DFT results

Sb2Te3 (space group R-3m), sheet, 1 layer; PBE+D3(BJ); formation energy: -0.03 eV/atom
BaNa2S2 (space group P-3m1), (11-20) surface, 6.8 Å film; MACE-MPA-0 (machine-learned potential); surface energy: 0.53 J/m2